DFT results

Calculations on Fe₂Pt₃Pd₃ [P4̄m2, No. 115] with PET-OMat-S (machine-learned potential) yield a formation energy per atom of -0.17 eV per atom. With GGA-PBEsol, we obtain for pyrite-type CdSe₂ a formation energy per atom of -0.32 eV per atom. With PET-OMat-S (machine-learned potential), we obtain for Fe₃Co₃Ga₂C [P4mm, No. 99] a formation energy per atom of -0.11 eV per atom. Calculations on Nb₄Ga₃Al [Pmmm, No. 47] with RPBE yield a formation energy per atom of -0.23 eV per atom. Calculations on LaAlGe [I4₁md, No. 109] with GGA-PBE yield a formation energy per atom of -0.72 eV per atom. Calculations on IrPt2 [Immm] with r²SCAN (remark: doubtful: it includes the strain energy of another functional's geometry) yield a formation energy per atom of 0.10 eV per atom. With PW91, we obtain for ScTiO₃ [R3̄c, No. 167] (remark: doubtful: it includes the strain energy of another functional's geometry) a formation energy per atom of -3.19 eV per atom. Calculations on RhCo [P-6m2] with GGA-PBEsol yield a formation energy per atom of 0.07 eV per atom.